First-principles data

| Formula | Space group | Functional | CBM effective mass [m0] |
|---|---|---|---|
| triclinic Na2Cu2Si4O11 | No. 2 | DFT (r2SCAN) | 7.50 |